{"compound": "C₈H₆Br₂CdN₄", "space_group": "Cmcm", "method": "r2SCAN+rVV10", "ΔE_f [eV atom⁻¹]": -0.02}
{"compound": "Zn3Te2Se", "space_group": "Cc", "system": "(13-3) surface, ending in half a plane of Zn over Zn4Te4Se2, from the bulk band edges", "method": "r2SCAN+rVV10", "electron affinity (EA) [eV]": 3.84}
{"compound": "GaCd₂AgS₄", "space_group": "I4̄2m", "system": "silicon at the gallium position, growth conditions giving the lowest defect formation energy", "method": "r2SCAN with HSE06 band edges", "formation energy at the VBM for charge state +1 [eV]": -0.91, "formation energy at the VBM for charge state 0 [eV]": 1.17}
{"compound": "BiSc₂Se", "space_group": "R3̄m", "system": "(0001) surface, a half-occupied layer of Se termination above Sc", "method": "DFT-r2SCAN", "work function [eV]": 4.19}